Computed values

ZnAl2SeTe3 (P1), Ga substituting for Al (site 2 of 2), 10% Ga by HSE -> calculated maximum gap around the Fermi energy 2.302 eV, calculated E_LUMO − E_HOMO 2.302 eV